ωB97M-V//r2SCAN+rVV10 gives the reaction Al* + F* + Hacnac(g) → Al(acnac)* + HF(g) (acnac = 4-iminopent-2-en-2-olate) at a top Al atom (originally bonded to 6 F) on α-AlF3(01-12) at its sixfold site (1.92 nm² cell) (remark: not checked against measurements) a reaction energy of the ligand's uptake of -1.10 eV.
ωB97M-V//r2SCAN+rVV10 predicts that the reaction Hf* + F* + Ga(NMe2)3(g) → Hf(NMe2)* + GaF(NMe2)2(g) at a top Hf atom (originally bonded to 6 F; already out on the surface, 6.3 Å from its lattice site) on fluorine-terminated m-HfO2(-111) with a F surface density of 18.3 nm⁻² (for a reconstructed variant of the surface, lateral cell area 1.31 nm²) (remark: not checked against measurements; includes a rearrangement of the surface; the surface has many rebuilt forms, and lower ones may exist; the surface is metastable, as it has a lower form) has a reaction energy of the ligand's uptake of 0.03 eV.
rev-vdW-DF2//r2SCAN+rVV10 predicts that the reaction Sn(SCH3)* + CH3SH(g) → Sn(SCH3)2* + H* (on O) at a top Sn atom (originally bonded to 5 O) on (110) face of rutile SnO2 without adsorbates (cell area 1.29 nm²) (remark: not checked against measurements; a state may be metastable; sensitive to the slab's thickness) has a reaction energy of the ligand's uptake of -0.75 eV.
r2SCAN+rVV10 gives the reaction Ge* + Hacac(g) → Ge(acac)* + H* (on O) at a top Ge atom (originally bonded to 5 O) on (110) face of rutile GeO2 without adsorbates (cell area 1.43 nm²) (remark: not checked against measurements; sensitive to the slab's thickness) a reaction energy of the ligand's uptake of -2.69 eV.
RPBE//r2SCAN+rVV10 gives the reaction In(OiPr)* + F* + iPrOH(g) → In(OiPr)2* + HF(g) at a top In atom (originally bonded to 6 F) on InF3(01-12) (1.17 nm² cell) (remark: not checked against measurements; a state may be metastable) a reaction energy of the ligand's uptake of 1.13 eV.
RPBE//r2SCAN+rVV10 gives the reaction Ga(OiPr)2* + iPrOH(g) → Ga(OiPr)3* + H* (on O) at a top Ga atom (originally bonded to 3 O) on bare β-Ga2O3(010) (1.37 nm² cell) (remark: not checked against measurements; a state may be metastable; the surface is metastable, as it has a lower form) a reaction energy of the ligand's uptake of -0.81 eV.
HSE06-D3(BJ)//r2SCAN+rVV10 predicts that the reaction Zr(CH3COO)2* + F* + CH3COOH(g) → Zr(CH3COO)3* + HF(g) at a top Zr atom (originally bonded to 6 F) on β-ZrF4(100) (1.54 nm² cell) (remark: not checked against measurements) has a reaction energy of the ligand's uptake of -0.28 eV.
r2SCAN+rVV10 predicts that the reaction Co* + F* + HCl(g) → CoCl* + HF(g) at a top Co atom (originally bonded to 5 F) on CoF2(110) (1.25 nm² cell) (remark: not checked against measurements) has a reaction energy of the ligand's uptake of -0.46 eV.
ωB97M-V//r2SCAN+rVV10 predicts that the reaction Ga(Me2amd)2* + F* + H(Me2amd)(g) → Ga(Me2amd)3* + HF(g) (Me2amd = N,N'-dimethylacetamidinate) at a top Ga atom (originally bonded to 5 F) on amorphous-phase GaF3 (cell area 1.39 nm²) (remark: not checked against measurements; a state may be metastable; crowded by its periodic images; one site of one small amorphous model) has a reaction energy of the ligand's uptake of 0.16 eV.
RPBE//r2SCAN+rVV10 predicts that the reaction Pb* + F* + SiI4(g) → PbI* + SiFI3(g) at a top Pb atom (originally bonded to 7 F) on β-PbF2 (111) surface (cell area 1.35 nm²) (remark: not checked against measurements; may include a rearrangement of the surface) has a reaction energy of the ligand's uptake of 0.04 eV.
ωB97M-V//r2SCAN+rVV10 predicts that the reaction Zn(acnac)* + F* + Hacnac(g) → Zn(acnac)2* + HF(g) (acnac = 4-iminopent-2-en-2-olate) at a top Zn atom (originally bonded to 5 F) on (110) facet of ZnF2 (cell area 1.65 nm²) (remark: not checked against measurements; a state may be metastable) has a reaction energy of the ligand's uptake of 0.49 eV.
ωB97M-V//r2SCAN+rVV10 predicts that the reaction Al(NMe2)2* + F* + HNMe2(g) → Al(NMe2)3* + HF(g) at a top Al atom (originally bonded to 3 F and 3 O) on fluorinated α-Al2O3(0001) with 10.2 F/nm² (for a reconstructed variant of the surface, lateral cell area 1.37 nm²) (remark: not checked against measurements; a state may be metastable; the surface has many rebuilt forms, and lower ones may exist) has a reaction energy of the ligand's uptake of 1.50 eV.
RPBE//r2SCAN+rVV10 gives the reaction CoCl2(PMe3)* + PMe3(g) → CoCl2(PMe3)2* at a top Co atom (originally bonded to 5 O) on bare CoO(100) (1.42 nm² cell) (remark: not checked against measurements; includes a rearrangement of the surface) a reaction energy of the ligand's uptake of 0.11 eV.
r2SCAN+rVV10 gives the reaction Al* + F* + CH3OH(g) → Al(OCH3)* + HF(g) at a top Al atom (originally bonded to 3 N and 3 F) on AlN(0001) with 3 F per 4 outermost Al atoms (cell area 1.33 nm²) (remark: not checked against measurements; the polar slab has an unscreened field) a reaction energy of the ligand's uptake of -0.20 eV.
HSE06-D3(BJ)//r2SCAN+rVV10 predicts that the reaction La(CH3COO)2* + Cl* + CH3COOH(g) → La(CH3COO)3* + HCl(g) at a top La atom (originally bonded to 8 Cl) on (10-10) facet of LaCl3 (cell area 1.96 nm²) (remark: not checked against measurements) has a reaction energy of the ligand's uptake of 0.03 eV.
RPBE//r2SCAN+rVV10 predicts that the reaction Y(HCOO)2* + F* + HCOOH(g) → Y(HCOO)3* + HF(g) at a top Y atom (originally bonded to 8 F) on (010) facet of YF3 (cell area 1.66 nm²) (remark: not checked against measurements; a state may be metastable) has a reaction energy of the ligand's uptake of 0.46 eV.
ωB97M-V//r2SCAN+rVV10 gives the reaction Sn(CH3COO)2* + F* + CH3COOH(g) → Sn(CH3COO)3* + HF(g) at a top Sn atom (originally bonded to 6 F) on (001) facet of SnF4 (cell area 1.65 nm²) (remark: not checked against measurements) a reaction energy of the ligand's uptake of -0.04 eV.
rev-vdW-DF2//r2SCAN+rVV10 predicts that the reaction Ni* + Cl* + C2H6(g) → Ni(C2H5)* + HCl(g) at the added Ni atom (originally bonded to 4 Cl) on NiCl2(10-14) with one added NiCl2 unit (1.44 nm² cell) (remark: not checked against measurements) has a reaction energy of the ligand's uptake of 0.43 eV.
rev-vdW-DF2//r2SCAN+rVV10 gives the reaction Mn(CF3COO)* + Cl* + CF3COOH(g) → Mn(CF3COO)2* + HCl(g) at a top Mn atom (originally bonded to 5 Cl) on (10-14) facet of MnCl2 (cell area 1.58 nm²) (remark: not checked against measurements) a reaction energy of the ligand's uptake of 0.19 eV.
r2SCAN+rVV10 gives the reaction Hf(SCH3)3* + Cl* + CH3SH(g) → Hf(SCH3)4* + HCl(g) at a top Hf atom (originally bonded to 4 O and 3 Cl) on chlorinated monoclinic HfO2(-111), with 9.2 Cl per nm² (1.31 nm² cell) (remark: not checked against measurements; includes the strain of a crowded layer; may include a rearrangement of the surface) a reaction energy of the ligand's uptake of 0.65 eV.
RPBE//r2SCAN+rVV10 predicts that the reaction ZrH2* + F* + H2(g) → ZrH3* + HF(g) at a top Zr atom (originally bonded to 6 F) on amorphous-phase ZrF4 (cell area 1.39 nm²) (remark: not checked against measurements; one site of one small amorphous model) has a reaction energy of the ligand's uptake of 1.48 eV.
rev-vdW-DF2//r2SCAN+rVV10 predicts that the reaction HfH2* + F* + H2(g) → HfH3* + HF(g) at a top Hf atom (originally bonded to 6 F) on amorphous HfOF2 (1.39 nm² cell) (remark: not checked against measurements; one site of one small amorphous model) has a reaction energy of the ligand's uptake of 1.49 eV.
ωB97M-V//r2SCAN+rVV10 gives the reaction Ga(hfac)* + F* + Hhfac(g) → Ga(hfac)2* + HF(g) at a top Ga atom (originally bonded to 3 N and 3 F) on GaN(0001) with 3 F per 4 outermost Ga atoms (cell area 1.40 nm²) (remark: not checked against measurements; a state may be metastable; crowded by its periodic images; the polar slab has an unscreened field) a reaction energy of the ligand's uptake of 2.21 eV.
r2SCAN+rVV10 predicts that the reaction Ba* + F* + Ga(NMe2)3(g) → Ba(NMe2)* + GaF(NMe2)2(g) at a top Ba atom (originally bonded to 7 F) on BaF2(111) (1.48 nm² cell) (remark: not checked against measurements) has a reaction energy of the ligand's uptake of 1.49 eV.